{"formula": "greenockite (CdS)", "case": "substitutional silicon impurity at the cadmium site", "xc": "DFT-HSE06", "distance from the Si atom to its nearest neighbour, S (charge +2) [Å]": 2.17, "displacement of the Si atom from the lattice site (charge +2) [Å]": 0.01}